First-principles data

crystal, case, functional, remark, lower limit on νi of the TS imaginary mode [cm⁻¹]
α-cristobalite SiO2(101) surface with 4.9 single silanol groups/nm², "reaction Al-O-H* + SiMe3(NMe2) → Al-O-SiMe3* + HNMe2 (next cycle's ligand exchange; following O-H* + AlMe3 → O-AlMe2* + CH4 and then O-AlMe2* + H2O → O-AlMe(OH)* + CH4 and then O-AlMe(OH)* + H2O → O-Al(OH)2* + CH4; the grafted Al is bonded to one O and one OH of the surface), lateral cell size 1.63 nm²", r²SCAN+rVV10, the saddle covers only a later part of the step; the starting surface has a lower form; so low a frequency is only rough, 95